DFT results

* dysprosium nickel gallium selenide (Dy3NiGaSe7) (#173): r2SCAN B/G 1.85, longitudinal acoustic velocity 3.77 km/s, transverse elastic wave velocity vt 2.11 km/s, average sound velocity 2.35 km/s, Debye temperature θD 246 K, theoretical minimum κL 0.55 W m-1 K-1
* BaSb2Se4 (#14): r²SCAN+rVV10 B/G 2.01, longitudinal acoustic velocity 3.02 km/s, transverse elastic wave velocity vt 1.65 km/s, average sound velocity 1.84 km/s, Debye temperature θD 178 K, theoretical minimum κL 0.37 W m-1 K-1
* intermetallic LaNiCu (#51): r2SCAN (remark: metallic, and in good metals electrons carry most of the heat) B/G 4.95, longitudinal acoustic velocity 3.73 km/s, transverse elastic wave velocity vt 1.49 km/s, average sound velocity 1.69 km/s, Debye temperature θD 185 K, theoretical minimum κL 0.51 W m-1 K-1
* magnesium gallium niobium nitride (Mg2GaNbN4) (#31): r2SCAN B/G 2.22, longitudinal acoustic velocity 7.32 km/s, transverse elastic wave velocity vt 3.88 km/s, average sound velocity 4.34 km/s, Debye temperature θD 555 K, theoretical minimum κL 1.5 W m-1 K-1
* CeNiAl4 (Cmcm): r2SCAN (remark: metallic, and in good metals electrons carry most of the heat) B/G 1.27, longitudinal acoustic velocity 6.12 km/s, transverse elastic wave velocity vt 3.79 km/s, average sound velocity 4.18 km/s, Debye temperature θD 478 K, theoretical minimum κL 1.1 W m-1 K-1
* strontium tin telluride (Sr2SnTe4) (#40): r²SCAN+rVV10 B/G 1.97, longitudinal acoustic velocity 2.84 km/s, transverse elastic wave velocity vt 1.56 km/s, average sound velocity 1.74 km/s, Debye temperature θD 156 K, theoretical minimum κL 0.30 W m-1 K-1
* barium difluoride (#189): r2SCAN B/G 2.49, longitudinal acoustic velocity 4.38 km/s, transverse elastic wave velocity vt 2.24 km/s, average sound velocity 2.51 km/s, Debye temperature θD 287 K, theoretical minimum κL 0.72 W m-1 K-1; vs experiment: BaF2 (CaF2 type, Fm-3m): Debye temperature 294 K (298 K, diffraction, X-ray Debye-Waller factors); BaF2 (fluorite, Fm-3m): longitudinal speed of sound 4.342 km/s (298 K, Hill average, pulse superposition), transverse speed of sound 2.284 km/s (298 K, Hill average, pulse superposition)
* Pb2TiO(SeO3)2ClF (#4): r2SCAN B/G 1.66, longitudinal acoustic velocity 3.62 km/s, transverse elastic wave velocity vt 2.09 km/s, average sound velocity 2.32 km/s, Debye temperature θD 274 K, theoretical minimum κL 0.68 W m-1 K-1
* ZrCr5P3 (P21/m): r2SCAN (remark: metallic, and in good metals electrons carry most of the heat) B/G 1.34, longitudinal acoustic velocity 6.66 km/s, transverse elastic wave velocity vt 4.07 km/s, average sound velocity 4.49 km/s, Debye temperature θD 564 K, theoretical minimum κL 1.5 W m-1 K-1
* CoSeO3·2H2O (#14): r²SCAN+U B/G 2.06, longitudinal acoustic velocity 4.99 km/s, transverse elastic wave velocity vt 2.71 km/s, average sound velocity 3.02 km/s, Debye temperature θD 421 K, theoretical minimum κL 1.3 W m-1 K-1
* SrIrAl2 (Cmcm): r2SCAN (remark: metallic, and in good metals electrons carry most of the heat) B/G 1.69, longitudinal acoustic velocity 4.35 km/s, transverse elastic wave velocity vt 2.50 km/s, average sound velocity 2.78 km/s, Debye temperature θD 294 K, theoretical minimum κL 0.66 W m-1 K-1
* BaAu2GeSe2S2 (#5): r²SCAN+rVV10 B/G 3.04, longitudinal acoustic velocity 2.80 km/s, transverse elastic wave velocity vt 1.34 km/s, average sound velocity 1.50 km/s, Debye temperature θD 151 K, theoretical minimum κL 0.35 W m-1 K-1
* Ba8Bi5Se (I-4): r²SCAN+rVV10 (remark: metallic, and in good metals electrons carry most of the heat) B/G 1.88, longitudinal acoustic velocity 2.75 km/s, transverse elastic wave velocity vt 1.54 km/s, average sound velocity 1.71 km/s, Debye temperature θD 147 K, theoretical minimum κL 0.27 W m-1 K-1
* Ba3ZnSi2 (P21/c): r2SCAN B/G 2.75, longitudinal acoustic velocity 3.14 km/s, transverse elastic wave velocity vt 1.55 km/s, average sound velocity 1.75 km/s, Debye temperature θD 155 K, theoretical minimum κL 0.31 W m-1 K-1
* Mg2SbN (P63/mmc): r2SCAN (remark: metallic, and in good metals electrons carry most of the heat) B/G 2.06, longitudinal acoustic velocity 5.37 km/s, transverse elastic wave velocity vt 2.91 km/s, average sound velocity 3.25 km/s, Debye temperature θD 379 K, theoretical minimum κL 0.95 W m-1 K-1
* CsSmSiS4 (#19): r²SCAN+rVV10 B/G 1.86, longitudinal acoustic velocity 3.44 km/s, transverse elastic wave velocity vt 1.93 km/s, average sound velocity 2.14 km/s, Debye temperature θD 213 K, theoretical minimum κL 0.45 W m-1 K-1
* Rb3VO(CO3)(O2)2 (#8): r2SCAN B/G 2.42, longitudinal acoustic velocity 3.60 km/s, transverse elastic wave velocity vt 1.86 km/s, average sound velocity 2.08 km/s, Debye temperature θD 243 K, theoretical minimum κL 0.63 W m-1 K-1
* BaY4In5 (P4/mmm): r2SCAN (remark: metallic, and in good metals electrons carry most of the heat) B/G 2.51, longitudinal acoustic velocity 3.54 km/s, transverse elastic wave velocity vt 1.80 km/s, average sound velocity 2.02 km/s, Debye temperature θD 197 K, theoretical minimum κL 0.43 W m-1 K-1
* intermetallic Co4Ni3Pd (#12): r2SCAN (remark: metallic, and in good metals electrons carry most of the heat) B/G 2.72, longitudinal acoustic velocity 5.74 km/s, transverse elastic wave velocity vt 2.85 km/s, average sound velocity 3.20 km/s, Debye temperature θD 424 K, theoretical minimum κL 1.3 W m-1 K-1
* intermetallic Zn5Al4 (#139): r2SCAN (remark: metallic, and in good metals electrons carry most of the heat) B/G 3.03, longitudinal acoustic velocity 4.97 km/s, transverse elastic wave velocity vt 2.38 km/s, average sound velocity 2.68 km/s, Debye temperature θD 322 K, theoretical minimum κL 0.88 W m-1 K-1
* intermetallic La3Ag2Au (#65): r2SCAN (remark: metallic, and in good metals electrons carry most of the heat) B/G 3.51, longitudinal acoustic velocity 3.16 km/s, transverse elastic wave velocity vt 1.44 km/s, average sound velocity 1.62 km/s, Debye temperature θD 160 K, theoretical minimum κL 0.37 W m-1 K-1
* hafnium zirconium gallium antimonide (Hf3Zr3GaSb2) (#189): r2SCAN (remark: metallic, and in good metals electrons carry most of the heat) B/G 1.83, longitudinal acoustic velocity 4.71 km/s, transverse elastic wave velocity vt 2.65 km/s, average sound velocity 2.94 km/s, Debye temperature θD 315 K, theoretical minimum κL 0.72 W m-1 K-1
* barium strontium tungsten oxide (BaSrW2O8) (#119): r2SCAN B/G 3.47, longitudinal acoustic velocity 3.92 km/s, transverse elastic wave velocity vt 1.79 km/s, average sound velocity 2.02 km/s, Debye temperature θD 229 K, theoretical minimum κL 0.60 W m-1 K-1
* palladium gallium phosphide (Pd6Ga2P) (#189): r2SCAN (remark: metallic, and in good metals electrons carry most of the heat) B/G 3.65, longitudinal acoustic velocity 4.80 km/s, transverse elastic wave velocity vt 2.15 km/s, average sound velocity 2.43 km/s, Debye temperature θD 296 K, theoretical minimum κL 0.85 W m-1 K-1
* strontium calcium tin nitride (Sr6CaSn3N2) (#65): r2SCAN (remark: metallic, and in good metals electrons carry most of the heat) B/G 1.33, longitudinal acoustic velocity 4.25 km/s, transverse elastic wave velocity vt 2.60 km/s, average sound velocity 2.87 km/s, Debye temperature θD 280 K, theoretical minimum κL 0.56 W m-1 K-1
* zirconium nickel ruthenium antimonide (Zr2NiRuSb2) (#122): r2SCAN B/G 1.93, longitudinal acoustic velocity 5.43 km/s, transverse elastic wave velocity vt 3.01 km/s, average sound velocity 3.35 km/s, Debye temperature θD 367 K, theoretical minimum κL 0.86 W m-1 K-1
* magnesium gallium telluride (MgGa2Te4) (#166): r²SCAN+rVV10 B/G 1.79, longitudinal acoustic velocity 3.16 km/s, transverse elastic wave velocity vt 1.79 km/s, average sound velocity 1.99 km/s, Debye temperature θD 189 K, theoretical minimum κL 0.38 W m-1 K-1
* CoRh4Al5 (P4/mmm): r2SCAN (remark: metallic, and in good metals electrons carry most of the heat) B/G 1.72, longitudinal acoustic velocity 6.87 km/s, transverse elastic wave velocity vt 3.93 km/s, average sound velocity 4.37 km/s, Debye temperature θD 555 K, theoretical minimum κL 1.5 W m-1 K-1
* pseudobrookite-type cobalt dititanate: r²SCAN+U B/G 2.67, longitudinal acoustic velocity 8.15 km/s, transverse elastic wave velocity vt 4.07 km/s, average sound velocity 4.57 km/s, Debye temperature θD 603 K, theoretical minimum κL 1.8 W m-1 K-1
* La3C3Cl2 (#14): r2SCAN (remark: metallic, and in good metals electrons carry most of the heat) B/G 2.21, longitudinal acoustic velocity 4.12 km/s, transverse elastic wave velocity vt 2.19 km/s, average sound velocity 2.45 km/s, Debye temperature θD 263 K, theoretical minimum κL 0.62 W m-1 K-1
* intermetallic Rh5GaAl4 (#123): r2SCAN (remark: metallic, and in good metals electrons carry most of the heat) B/G 1.98, longitudinal acoustic velocity 6.45 km/s, transverse elastic wave velocity vt 3.54 km/s, average sound velocity 3.95 km/s, Debye temperature θD 497 K, theoretical minimum κL 1.3 W m-1 K-1
* Rh5Ga3 (Cmmm): r2SCAN (remark: metallic, and in good metals electrons carry most of the heat) B/G 2.92, longitudinal acoustic velocity 5.40 km/s, transverse elastic wave velocity vt 2.62 km/s, average sound velocity 2.94 km/s, Debye temperature θD 366 K, theoretical minimum κL 1.0 W m-1 K-1